Simulation summary

| formula | system | theory | remark | energy relative to the polar form [meV per 4-atom cell] |
|---|---|---|---|---|
| SnS-type monolayer SnS | at +2% strain along the armchair axis with the other axis held, in a form with no polar shift, on the polar form's lattice | LDA | not checked against measurements | 7.85 |